DFT results

At the transition-state theory on r2SCAN+rVV10 level, the reaction HfCpCl3 → Hf(C5H5)Cl2* + Cl* (HfCpCl3 = trichloro(cyclopentadienyl)hafnium) at a full inhibitor layer of butanethiol (bound by BuSH → C4H9S* + ½ H2; 6.1 per nm²), less one molecule per cell, on bare W(110) surface (surface cell area 1.48 nm², p = 10 Pa) (remark: not checked against measurements; from a constrained structure, not a true saddle; the inhibitors move aside, over an unknown barrier; the reference layer relaxed to a lower form; the top may be a constrained point on the way into the layer; with estimated vibrations) shows a log10 of the prefactor of the reaction from the adsorbed state in s⁻¹ (250 °C) of 12.1 and a log10 of the rate constant of the reaction from the adsorbed state in s⁻¹ (250 °C) of -6.4.

According to transition-state theory on r2SCAN+rVV10, bis(cyclopentadienyl)ruthenium adsorbed on a-HfO$_{2}$ (F coverage: 6.7 nm⁻²) (simulation cell cross-section 1.19 nm²) (remark: not checked against measurements; one patch of a glass that a learned potential made; the slab has a lower form) has a Arrhenius activation energy of molecular desorption (250 °C) of 1.00 eV, a log10 of the prefactor of molecular desorption in s⁻¹ (250 °C) of 16.8, a log10 of the rate constant of molecular desorption in s⁻¹ (150 °C) of 4.8, a log10 of the rate constant of molecular desorption in s⁻¹ (250 °C) of 7.1, a log10 of the rate constant of molecular desorption in s⁻¹ (350 °C) of 8.7 and a log10 of the rate constant of molecular desorption in s⁻¹ (450 °C) of 9.7.

According to optB88-vdW//r2SCAN+rVV10, the reaction Ru(EtCp)(NC4H4) → C11H12NRu* + H* (by C-H scission, on the surface's metal atoms; Ru(EtCp)(NC4H4) = (ethylcyclopentadienyl)(pyrrolyl)ruthenium) at a full inhibitor layer of aniline (bound by aniline → C6H6N* + ½ H2; 4.5 per nm²) on clean TiN(100) surface (simulation cell cross-section 1.78 nm²) (remark: not checked against measurements; from a constrained structure, not a true saddle; its electronic state is in doubt; the inhibitors move aside, over an unknown barrier) has an activation barrier (from the adsorbed state) of 4.81 eV.

At the r2SCAN+rVV10 level, H2 adsorbed on methylated amorphous SiO2 (a model of SiOCH), with 2.8 Si-CH3 and 1.4 OH per nm², carrying the product of O-H* + Mo(PhEt)2 → O-Mo(PhEt)(PhEt·H)* (simulation cell cross-section 1.45 nm²) (remark: one patch of a glass that a learned potential made; the precursor's own reaction is doubtful; the slab may have a lower form) shows a shortest distance from the molecule's H to the surface's H of 2.38 Å and a net Bader charge of the adsorbed molecule of -0.01 e.

At the r2SCAN+rVV10 level, the reaction Ru(EtCp)2 → C14H17Ru* + H* (by C-H scission, on the surface's metal atoms; Ru(EtCp)2 = bis(ethylcyclopentadienyl)ruthenium) at a full inhibitor layer of butanethiol (bound by BuSH → C4H9S* + ½ H2; 5.7 per nm²), less one molecule per cell, on 0.25 ML O(hcp)/Ru(0001) in the (2×2) phase (simulation cell cross-section 1.76 nm²) (remark: not checked against measurements; an unconfirmed saddle; the reference layer relaxed to a lower form) shows a transition-state energy (relative to the separated reactants) of 1.04 eV, an activation barrier (from the adsorbed state) of 1.64 eV and a shift of the transition-state energy by the inhibitor (inhibited less uninhibited surface, each at its best site) of 2.14 eV.

According to rev-vdW-DF2//r2SCAN+rVV10, the reaction [C4H7O2]* + Hf(NMe2)4 → NMe2* + [C4H7O2]Hf(NMe2)3* (Hf(NMe2)4 = tetrakis(dimethylamido)hafnium) at a full inhibitor layer of butanoic acid (bound by nPrCOOH → C4H7O2* + ½ H2; 6.1 per nm²), less one molecule per cell, on bare Cu(111) surface (simulation cell cross-section 1.48 nm²) (remark: not checked against measurements; a product has no bond to the surface, and might desorb) has a reaction energy (from the separated reactants to the adsorbed products) of -0.53 eV.